First-principles data

With r2SCAN meta-GGA, we obtain for an O atom (bonded to 1 Ga and 2 Zn; 2.59 Å from the defect) at interstitial H (charge -1; as H on metal; nearest metals Ga at 1.6 Å, Ga at 2.4 Å, In at 2.4 Å, Zn at 2.5 Å and Zn at 3.2 Å) in amorphous mixed oxide of indium, gallium and zinc in the atomic proportions 1:1:2 (remark: such values missed their lab check; a learned potential made the glass; usually not the lowest form at this charge) an electric quadrupole coupling constant C_Q of the O-17 nucleus of 3.71 MHz and a quadrupole asymmetry parameter η of 0.66.
Calculations on an O atom (bonded to 2 Ga and 1 Zn at 1.86 to 2.01 Å) in InGaZnO₄ in the amorphous state (defect-free, quenched sample 8) with r²SCAN with semicore states (remark: such values missed their lab check; a learned potential made the glass) yield an electric quadrupole coupling constant C_Q of the O-17 nucleus of 4.07 MHz.
Calculations on an O atom (bonded to 4 In at 2.12 to 2.30 Å) in In₂O₃ in the amorphous state (defect-free, quenched sample 1) with LAK on r²SCAN geometries (remark: such values missed their lab check; a learned potential made the glass) yield an electric quadrupole coupling constant C_Q of the O-17 nucleus of 1.99 MHz.
Calculations on an O atom (bonded to 1 In and 2 Ga; 2.68 Å from the defect) at an O vacancy (charge +2; the missing O was bonded to 1 In and 2 Ga; nearest metals Ga at 2.1 Å, Ga at 2.3 Å, Ga at 2.5 Å, In at 2.9 Å and Ga at 2.9 Å) in amorphous mixed oxide of indium, gallium and zinc in the atomic proportions 1:4:1 with r2SCAN meta-GGA (remark: such values missed their lab check; a learned potential made the glass) yield an electric quadrupole coupling constant C_Q of the O-17 nucleus of 5.71 MHz and a quadrupole asymmetry parameter η of 0.42.
Calculations on an O atom (bonded to 1 In and 2 Ga at 1.85 to 2.13 Å) in amorphous In-Ga-Zn oxide (In:Ga:Zn = 4:1:1) (defect-free, quenched sample 1) with HSE06 on r²SCAN geometries (remark: such values missed their lab check; a learned potential made the glass) yield an electric quadrupole coupling constant C_Q of the O-17 nucleus of 5.58 MHz.
With LAK on r²SCAN geometries, we obtain for an O atom (bonded to 2 Ga and 2 Zn; 2.23 Å from the defect) at an O vacancy holding one H (charge -1; as H on metal; the missing O was bonded to 1 Ga and 3 Zn; nearest metals Ga at 1.6 Å, Zn at 1.6 Å, Ga at 2.0 Å, Ga at 3.2 Å and Ga at 3.3 Å) in amorphous mixed oxide of indium, gallium and zinc in the atomic proportions 1:3:2 (remark: such values missed their lab check; a learned potential made the glass; it may ionize in a larger cell; metals trap two of the electrons, and in HSE06 such forms are almost never as stable as charge +1) an electric quadrupole coupling constant C_Q of the O-17 nucleus of 3.48 MHz.
With LAK on r²SCAN geometries, we obtain for an O atom (bonded to 3 In and 1 Zn; 3.56 Å from the defect) (the lower in coupling of 2 such) at an O vacancy (charge +2; the missing O was bonded to 3 In; nearest metals In at 2.4 Å, In at 2.6 Å, In at 2.9 Å, In at 2.9 Å and Zn at 3.2 Å) in amorphous mixed oxide of indium, gallium and zinc in the atomic proportions 10:1:1 (remark: such values missed their lab check; a learned potential made the glass) an electric quadrupole coupling constant C_Q of the O-17 nucleus of -1.47 MHz.